Calculated properties

According to r2SCAN+rVV10 shifted to the HSE06 gap, Ta2OTe4Br10 (space group No. 2) has a calculated absorption onset energy minus bandgap of 0.15 eV, an absorption threshold for vertical transitions at α = 10 μm⁻¹ of 1.53 eV, a 589 nm absorption coefficient due to k-conserving transitions of 9.2 per μm and an ideal solar conversion efficiency of a 0.5 micron thick PV cell without phonon-assisted absorption of 28.3 %.